Computed values

## CaFe$_6$Ga$_6$ intermetallic (space group Immm)
r2SCAN+DMFT at 600 K with a fixed double counting results
resistivity change with the assumed scattering rate scaled by 0.1: 8 %
thermoelectric power factor S²σ of the paramagnetic phase at 600 K from DMFT: 0.2 μW/(cm K²)
electronic thermal conductivity κ$_e$ in the paramagnetic state at 600 K from DMFT: 9.5 W/m·K

## Na$_2$GeS$_3$ (space group P2$_1$/c)
HSE06 results
calculated lowest direct bandgap: 3.65 eV
calculated E$_g$ (with SOC): 3.65 eV